Within DFT (r2SCAN), Mg2TiRh4In (space group P4/mmm, tetragonal) is found to have a resistivity ρ at 300 K of 7 μΩ·cm.